r2SCAN+rVV10 predicts that the (001) facet of Sn2Te5 in C2/m, monoclinic (terminated by half a layer of Te, with Te and Sn beneath, from the bulk band edges) has an electron affinity χ of 4.51 eV.

r2SCAN+U gives InMoO4 in P21/c, monoclinic a Mo–O nearest-neighbor distance of 1.84 Å and an In–O nearest-neighbor distance of 2.10 Å.

r2SCAN+rVV10 with HSE06 band edges gives a N atom occupying a Se lattice site in Mg3SeTe2 in Cc, monoclinic (remark: further charges may be stable) an unpaired electron number in the q = 0 state of 1 and an unpaired electron number in the q = -1 state of 0.00.

DFT-r2SCAN gives the (001) facet of CuF5Ni in P-1, triclinic (terminated by half a layer of NiF, with F beneath) a change in distance of the outermost F atoms from the slab midplane on relaxation of 0.26 Å and a change in distance of the outermost Ni atoms from the slab midplane on relaxation of -0.20 Å.

DFT-HSE06 gives a Te-on-Al antisite defect in Al2BaTe4 in P4/nbm, tetragonal (Wyck. 2d, x/a = 0.75, y/b = 0.25, z/c = 0.5) a (+/2+) double donor level above the valence band of 0.03 eV, a (+/2+) double donor level below the conduction band of 2.22 eV, a (0/+) donor level above the valence band of 1.10 eV, a (0/+) donor level below the conduction band of 1.15 eV, a (-/0) acceptor level above the valence band of 1.46 eV and a (-/0) acceptor level below the conduction band of 0.80 eV.

DFT-r2SCAN gives the (11-1) facet of AgGaSSe in Cc, monoclinic (Se-terminated, with Ga beneath, from the bulk band edges) an ionization potential of 5.80 eV.

DFT-HSE06 predicts that the complex formed by a Sc atom occupying an Al lattice site and a Ge atom occupying an Al lattice site in 2H-aluminum nitride (remark: shallow levels aren't counted) has a highest thermodynamically stable charge state of 1 e.

DFT-r2SCAN predicts that the (30-1) facet of Cu2MgS2Se2Si in C2, monoclinic (CuSeS-terminated, with MgSi beneath, from the bulk band edges) has an electron affinity χ of 3.78 eV.

r2SCAN+rVV10 with HSE06 band edges gives a Se vacancy in InSe3Si in P-31m, trigonal a zero-phonon line (ZPL) for electron capture at q = +1 of 0.95 eV, a lattice relaxation energy for electron capture by the +1 charge state of 0.54 eV, a mean phonon energy ħω for electron capture at q = +1 of 25 meV, a HR factor S, lower limit (e⁻ capture, charge state +1) of 21.6, a classical barrier for nonradiative electron capture in the +1 charge state of 0.08 eV and an emission peak energy for radiative electron capture in charge state +1 of 0.41 eV.

DFT-HSE06 gives a La atom occupying a Ca lattice site in layered perovskite Ca3O7Ti2 (Wyckoff position 4a (0, 0.25, 0)) (remark: further charges may be stable) a (0/+) donor level above the valence band of 4.06 eV and a (0/+) donor level below the conduction band of 0.00 eV.

DFT-HSE06 predicts that a Mg atom occupying an In lattice site in ordered In0.875Ga0.125P in F-43m, cubic (Wyckoff position 24g (0.0, 0.25, 0.25)) has a (-/0) acceptor level above the valence band of 0.05 eV and a (-/0) acceptor level below the conduction band of 1.36 eV.

DFT-HSE06 predicts that Ge on Al's site next to Zn on Al's site in alpha-Al2O3 in R-3c (remark: some electrons of Ge_Al–Zn_Al(-4) may be the host's own; Ge_Al–Zn_Al(-4) may not be converged; some electrons of Ge_Al(-3) may be the host's own) has an Eb (positive if bound) for (Ge_Al-Zn_Al)′′′′ formed from Ge_Al′′′ + Zn_Al′ of -0.94 eV.